r2SCAN+SOC gives gallium-site aluminum in La2Ni3Ga2 [P21/m, #11] (on 1 of 8 sublattice sites) a DOS within ~0.4 eV of E_F of 0.652 states/eV per atom. r²SCAN gives a neutral platinum-on-palladium antisite (site 3 of 5) in PtPd12Bi3 [P4/mmm, #123] (32-site supercell) a DOS within ~0.4 eV of E_F of 0.710 states/eV per atom. HSE gives Mg2HgS3 [Fdd2, #43] a mean atomic volume of 23.7 Å³ per atom. HSE12s predicts that a (10-10)-oriented surface of PtAg5 [P-62m, #189] (17.0-Å-thick slab) has a vacuum work function of 4.00 eV.